First-principles data

Q: What does r2SCAN+rVV10 give for the band of the O-H stretch of hydrogen-bonded OH bonded to Si (2 modes per cell) at the reacting site after the step Hf-O-H* + SiH(NMe2)3 → Hf-O-SiH(NMe2)2* + HNMe2 (earlier: HfCl4 binds at O-H and loses Cl as HCl, then H2O replaces the grafted group's Cl with OH, releasing HCl (three times)) on SiO2(101) (α-cristobalite, 4.9 single silanols/nm²) (1.6 nm² supercell) (remark: the product may have lower forms)?
A: The mean internuclear distance r of the bonds taking part in the stretch is 0.990 Å, the Cartesian IFC between the bonded atoms in the bond direction is 36.4 eV/Å² and the hydrogen-bonded H···O separation is 1.67 Å.